compound; space group; case; theory; remark; result
near-interface N_Si in the SiO₂/Si(001) system; -; 1.5 Å into the Si from interface 2, at a site bonded to 2 O + 2 Si, Fermi level at the VBM of Si, against N2 molecules and Si; hybrid DFT (HSE06); "one site in one model; not checked against measurements"; E^f (q = -2) 6.76 eV
uncoated NiAl(110) substrate; -; ordered monolayer of the phosphonic acid C18H39O3P (R-PO(OH)2 → RPO3* + H2, R = octadecyl), 2-molecule cell, 3.46 molecules/nm²; optB88-vdW on rev-vdW-DF2 geometries; "not checked against measurements; the molecules pull a cation off the surface, and may etch it"; SAM formation energy per molecule vs the unfunctionalized surface and gas-phase precursor (negative if exothermic) -5.14 eV
HCOOH* → HCOO* + H* on acac-precovered Rh(211) (1.7 acac/nm²); -; 1.78 nm² cell, acac: acetylacetonate; RPBE//rev-vdW-DF2; any barrier to entering the layer is left out; saddle-point energy with respect to the gaseous reactant 0.11 eV
amorphous In-Zn-O with In:Zn = 5:1; -; "O atom (bonded to 4 In; 3.37 Å from the defect) at an O vacancy with one H 2.8 Å away (charge -1; as H on metal; the missing O was bonded to 3 In; the metals nearest to the vacant site are In at 1.5 Å, In at 1.9 Å, In at 2.3 Å, In at 2.8 Å and In at 3.4 Å)"; DFT (r2SCAN); "not checked against measurements; a learned potential made the glass; metals trap two of the electrons, and in HSE06 such forms are almost never as stable as charge +1; without the cell's charged background, about 0.2 eV higher per unit of positive charge; with the core hole its sign may differ"; "initial-state ΔBE(O 1s) vs. the O mean in the defect-free film 0.65 eV; O 1s binding energy shift without final-state effects, relative to the same atom in the absence of the defect 0.03 eV"
silicon (Si); -; pair made of substitutional C and substitutional In (C_Si–In_Si), charge 0, spin 1/2, about Cs symmetry, nucleus: Si with 3 Si at 2.32 to 2.34 Å and 1 In at 2.61 Å, with the most spin, mean of 2 alike; hybrid DFT (HSE06); "the cell is far too small for this state; the isotropic part lacks core polarization"; "isotropic ²⁹Si hyperfine parameter A_iso -16.4 MHz; ²⁹Si anisotropic hyperfine parameter b (with A∥ = a + 2b) -12.5 MHz"
reaction Pt(CH3)2(cod)(g) + 45/4 O2(g) → Pt(s) + 10 CO2(g) + 13/2 H2(g) + 5/2 H2O(g); -; cod: 1,5-cyclooctadiene; ωB97M(2) with measured sublimation enthalpies; the same calculation in ωB97M-V missed its lab check; reaction enthalpy ΔH at T = 298 K -47.32 eV
hexagonal lanthanum oxide; P3̄m1; pair made of Al incorporated on the La sublattice and a H interstitial defect (Al_La–Hᵢ), charge -1, Cs symmetry, local vibrational mode: the 6th highest of 7, mostly of atoms other than the defect's H and Al; DFT (r2SCAN); -; "fraction of the mode's kinetic energy on an O atom 1.79 Å from the defect's Al (larger fraction of 2 such atoms) 0.29; mode kinetic energy fraction on O at 1.81 Å from the defect's Al 0.28; KE(O)/KE(mode) for O at 1.79 Å from defect Al (lower ratio of 2 such atoms) 0.26; mode kinetic energy fraction on O at 1.78 Å from the defect's Al 0.12; fraction of the mode's kinetic energy localized on the defect's Al atom 0.03"
interstitial O near the interface of SiO₂ with the ±c faces of 4H-SiC; -; SiO₂/4H-SiC(0001̄) C-face interface 2, 0.6 Å into the amorphous SiO₂, neighbours 2 Si at q = 0 and 2 Si at q = -2; DFT (r2SCAN); "one site in one model; a metastable level in HSE06; includes a wider rearrangement of the stack; its rebonding leaves an atom further out short of a bond; the defect moves or rebonds away from this site; the same calculation in HSE06 missed its lab check"; (0/-1) charge transition level above the VBM of 4H-SiC 2.40 eV
gaseous Zr(OEt)2; -; name: diethoxozirconium; binary-encounter-Bethe (BEB) theory on G0W0 levels//ωB97X-D3(BJ); "not checked against measurements; a ground state's spin is unsure; spin-contaminated"; "total electron-impact ionization cross section Q_ion(50 eV) 20.7 Å²; total electron-impact ionization cross section Q_ion(70 eV) 21.6 Å²; total electron-impact ionization cross section Q_ion(100 eV) 20.9 Å²; total electron-impact ionization cross section Q_ion(200 eV) 16.6 Å²; total electron-impact ionization cross section Q_ion(500 eV) 9.75 Å²; total electron-impact ionization cross section Q_ion(1000 eV) 5.92 Å²"
aqueous [La(C5H7O2)(OH)(H2O)4]⁺; -; "distorted pentagonal bipyramidal, singlet, ligand bound by 2 carbonyl O; ligand, in any protonation state: acetylacetonate"; B3LYP-D4/C-PCM with no outer waters; -; highest harmonic vibrational frequency 3872 cm⁻¹
gas-phase dissociation InMe2(OAc) → InMe(OAc) + CH3; -; -; CCSD(T)//ωB97X-D3(BJ); not checked against measurements; bond dissociation energy (BDE) at 0 K 2.80 eV
gas-phase oxidative addition Pt(CH3)2(cod) + H2S → PtH(CH3)2(cod)(SH); -; cod: 1,5-cyclooctadiene; r2SCAN-D4//ωB97X-D3(BJ); "the same calculation in ωB97M-V missed its lab check on transition metals' reaction enthalpies; the path may end in a higher isomer of the product"; 298 K reaction enthalpy 21.2 kJ/mol